DFT results

Crystal & Space group & Functional & Remark & Formation energy [eV per atom] \\
\hline
BaCa2Sc4O9 & R-3m & WC & doubtful: it includes the strain energy of another functional's geometry & -3.50 \\